| crystal | case | functional | remark | excess stress per face along the cell's 5.04 Å edge (positive if tensile) [N/m] | excess stress per face perpendicular to the cell's 5.04 Å edge (positive if tensile) [N/m] | magnitude of the shear excess stress per face along the cell's 5.04 Å edge [N/m] |
|---|---|---|---|---|---|---|
| Pca2_1 Hf$_{0.5}$Zr$_{0.5}$O$_{2}$ (101) slab in vacuum (8 cation layers) | [001] polar axis, Hf and Zr on alternating atomic planes, coverage per 37 Å² of 2 OH⁻ (positive face) and 2 H⁺ (negative face) | r²SCAN+rVV10 | not checked against measurements; includes the effect of the field from its faces' net charge; it may have no barrier to the lower form; only metastable | 1.35 | 3.99 | 2.54 |